Within DFT (LDA), a neutral oxygen vacancy (site 1 of 4) in Mg7CuO8 (P4/mmm, #123) (64-site supercell) is found to have a density of states within about 0.4 eV of the Fermi level of 0.119 states/eV per atom.

Within DFT-r2SCAN, a vanadium-for-chromium substitution in TiCr2Pt9 (P4/mmm, #123) (substituted fraction x = 1/8) is found to have a density of states within about 0.4 eV of the Fermi level of 0.815 states/eV per atom, a spin polarisation near the Fermi level of 44.36 %, a net spin moment of the cell of 22.47 μB and a largest spin moment on one atom of 3.344 μB.

Ta5Si3 (Fmmm, #69) was studied in MS-PBEl, where its density of states within about 0.4 eV of the Fermi level equals 0.354 states/eV per atom.

Hf3ZrBi2P2 (P3m1, #156) was studied in rev-vdW-DF2, where its density of states within about 0.4 eV of the Fermi level equals 0.319 states/eV per atom.

Within r2SCAN+SOC, a barium-for-strontium substitution in Sr2CaPt7Si2 (C2/m, #12) (substituted fraction x = 1/6) is found to have a density of states within about 0.4 eV of the Fermi level of 0.347 states/eV per atom.

A hafnium-for-zirconium substitution in ZrNiGa (P-62m, #189) (substituted fraction x = 1/9) was studied in DFT-PBEsol, where its density of states within about 0.4 eV of the Fermi level equals 0.492 states/eV per atom.

Within r2SCAN+SOC, a chlorine-for-phosphorus substitution in Pa3P4 (I-43d, #220) (substituted fraction x = 1/16) is found to have a density of states within about 0.4 eV of the Fermi level of 1.475 states/eV per atom.

A cadmium-for-copper substitution in LaCu2O4 (I4_1/a, #88) (substituted fraction x = 1/8) was studied in DFT-PBEsol, where its density of states within about 0.4 eV of the Fermi level equals 0.325 states/eV per atom, its spin polarisation near the Fermi level equals 10.21 %, its net spin moment of the cell equals 2.767 μB and its largest spin moment on one atom equals 0.377 μB.